First-principles data

Q: What does transition-state theory on r2SCAN+rVV10 give for the reaction Ru(tmm)(CO)3 → Ru(tmm)(CO)2* + CO* (Ru(tmm)(CO)3 = tricarbonyl(trimethylenemethane)ruthenium) at a full inhibitor layer of isopropanol (bound by iPrOH → C3H7O* + ½ H2; 3.8 per nm²), less one molecule per cell, on clean (0001) surface of ruthenium (10 Pa gas pressure, 1.57 nm² cell) (remark: not checked against measurements; an unconfirmed saddle; the inhibitors move aside, over an unknown barrier; the product can fall back, so it assumes a further step that takes 1 s; with estimated vibrations)?
A: The log10 of the net turnover frequency in s⁻¹ at 150 °C, neglecting competing reactions is 0.7, the log10 of the net turnover frequency in s⁻¹ at 250 °C, neglecting competing reactions is 0.6 and the log10 of the net turnover frequency in s⁻¹ at 350 °C, neglecting competing reactions is 0.5.